We ran PET-OMat-S+D3(BJ) (machine-learned potential) on Ag2CdGeS3Se [Cm] (remark: without LO-TO splitting) and found that its highest zone-center phonon is 362 cm-1.

When the sodium cadmium phosphide NaCdP [P63/mmc, #194] is calculated with vdW-DF (remark: without LO-TO splitting), the highest zone-center phonon is 261 cm-1.

We ran DFT (PBEsol) on the aluminum hafnium nitride AlHf4N4 [I4/m, #87] (at 16 GPa) (remark: without LO-TO splitting) and found that its highest zone-center phonon is 614 cm-1.

When CaZrGeO5 [C2/c] is calculated with DFT (PBEsol) (remark: without LO-TO splitting), the highest zone-center phonon is 838 cm-1.

When Au2Tl2I3Br5 [P1, #1] (+3% equibiaxial strain in (001)) is calculated with r²SCAN+rVV10 (remark: without LO-TO splitting), the highest zone-center phonon is 238 cm-1.

When Be5STe4 [Imm2, #44] is calculated with DFT (PBEsol) (remark: without LO-TO splitting), the highest zone-center phonon is 552 cm-1.

We ran r2SCAN meta-GGA on the Ti-Nb-Mo compound Ti4Nb7Mo [I4/mmm, #139] (remark: without LO-TO splitting) and found that its highest zone-center phonon is 221 cm-1.

We ran r2SCAN meta-GGA on the Sc-Ag-Cu-In compound ScAgCuIn [F-43m, #216] (-2% equibiaxial strain in (001)) (remark: without LO-TO splitting) and found that its highest zone-center phonon is 220 cm-1.

When the Al-Pd compound AlPd2 [I4/mmm, #139] is calculated with HSE06 hybrid DFT (remark: without LO-TO splitting), the highest zone-center phonon is 308 cm-1.

We ran DFT (PBEsol) on SrYNO [P4/mmm] (remark: without LO-TO splitting) and found that its highest zone-center phonon is 421 cm-1.

We ran DFT-LDA on L12 TaRh3 [Pm-3m] (-1.2% uniaxial strain along [110]) (remark: without LO-TO splitting) and found that its highest zone-center phonon is 248 cm-1.

When the titanium nitride TiN [P-62m, #189] (in the TiO lattice) is calculated with GFN1-xTB (tight binding) (remark: without LO-TO splitting), the highest zone-center phonon is 545 cm-1.

When In3Ga3Sb2P4 [Cm, #8] (-1.6% equibiaxial strain in (001)) is calculated with r2SCAN meta-GGA (remark: without LO-TO splitting), the highest zone-center phonon is 351 cm-1.

When Na2Mg2PBi [P4mm, #99] is calculated with PET-MAD-S 1.6 (machine-learned potential) (remark: without LO-TO splitting), the highest zone-center phonon is 316 cm-1.

We ran MACE-MPA-0+D3(BJ) (machine-learned potential) on the beryllium zinc selenide Be3Zn2Se5 [R3m, #160] (remark: without LO-TO splitting) and found that its highest zone-center phonon is 558 cm-1.

We ran r2SCAN meta-GGA on AlB2-type ScZn2 (-3% (0001) biaxial strain, out-of-plane dimension fixed) (remark: without LO-TO splitting) and found that its highest zone-center phonon is 259 cm-1.

We ran PET-OMat-S (machine-learned potential) on ScInN2 [C2/m] (remark: without LO-TO splitting) and found that its highest zone-center phonon is 564 cm-1.

When In6PSb5 [C222, #21] (at 1 GPa) is calculated with r2SCAN meta-GGA (remark: without LO-TO splitting), the highest zone-center phonon is 294 cm-1.

When the hafnium nickel germanide Hf4NiGe [I422, #97] is calculated with MACE-MPA-0 (machine-learned potential) (remark: without LO-TO splitting), the highest zone-center phonon is 202 cm-1.

We ran HSE06 hybrid DFT on the strontium iridium germanide SrIrGe2 [R-3m, #166] (remark: without LO-TO splitting) and found that its highest zone-center phonon is 202 cm-1.

We ran PET-MAD-S 1.6 (machine-learned potential) on the cesium sodium titanium telluride Cs2Na2TiTe4 [C222, #21] (remark: without LO-TO splitting) and found that its highest zone-center phonon is 282 cm-1.

When Y2La4Pd3Pt3 [I4/mmm] is calculated with PET-MAD-S 1.6 (machine-learned potential) (remark: without LO-TO splitting), the highest zone-center phonon is 160 cm-1.

When the tin carbide Sn7C [Amm2, #38] is calculated with PET-OMat-S (machine-learned potential) (remark: without LO-TO splitting), the highest zone-center phonon is 463 cm-1.

We ran HSE06 hybrid DFT on YAu5 [P-62m] (remark: without LO-TO splitting) and found that its highest zone-center phonon is 173 cm-1.